First-principles data

Compound & System & Theory & Remark & Internal Al-H bond length of the adsorbate [Å] \\
\hline
AlH(CH$_{3}$) on Al$_{3}$Ta(110) with Al termination and an F precoverage of 17.2 per nm² & cell cross-section 1.4 nm^2 & rev-vdW-DF2 & the surface itself rearranges; the layer rearranges into a lower form than its reference; an adsorbed state may be short-lived; the layer has a lower arrangement that the search missed; may include a further rebuilding of the surface; the layer is metastable & 1.91 \\